Computed values

When NbV<sub>3</sub>N<sub>5</sub> (Cm, #8) is calculated with PET-MAD-S 1.6 (machine-learned potential), the E<sub>form</sub> is -1.17 eV/atom. When the (010) surface plane of MgVO<sub>3</sub> (Cmcm, #63) (10.1 Å film) is calculated with HSE12s, the magnetic moment is 0.20 Bohr magnetons per atom.